Calculated properties

1. intermetallic Gd$_2$RhAu in Amm2: r2SCAN meta-GGA field gradient Vzz (Rh) -3.46 ×10²¹ V/m², field gradient's asymmetry (Rh) 0.31
2. TaNiRuPd in Pmmm: r2SCAN meta-GGA field gradient Vzz (Ta) 2.37 ×10²¹ V/m², field gradient's asymmetry (Ta) 0.66, quadrupole coupling size (Ta) 182 MHz, highest NQR line (Ta) 37.2 MHz, field gradient Vzz (Ni) 1.95 ×10²¹ V/m², field gradient's asymmetry (Ni) 0.16
3. scandium magnesium nitride (Sc$_3$MgN) in C2/m: r2SCAN meta-GGA field gradient Vzz (Mg) 0.57 ×10²¹ V/m², field gradient's asymmetry (Mg) 0.15, quadrupole coupling size (Mg) 2.77 MHz, highest NQR line (Mg) 0.826 MHz, field gradient Vzz (N) -0.69 ×10²¹ V/m², field gradient's asymmetry (N) 0.13
4. intermetallic YZr$_2$Ru in Immm: r2SCAN meta-GGA field gradient Vzz (Y) -7.36 ×10²¹ V/m², field gradient's asymmetry (Y) 0.67, field gradient Vzz (Zr) 6.67 ×10²¹ V/m², field gradient's asymmetry (Zr) 0.74, quadrupole coupling size (Zr) 28.4 MHz, highest NQR line (Zr) 7.83 MHz